DFT results

Ta5Ge3 (I4/mcm) (at 300 K) was studied in r2SCAN, where its cubic anharmonic force as a percentage of the harmonic force at classical thermal displacements equals 12, its percent 4-phonon contribution to τ⁻¹ of heat-carrying phonons equals 7 and its Wigner coherence term as a percentage of total κ_L equals 3.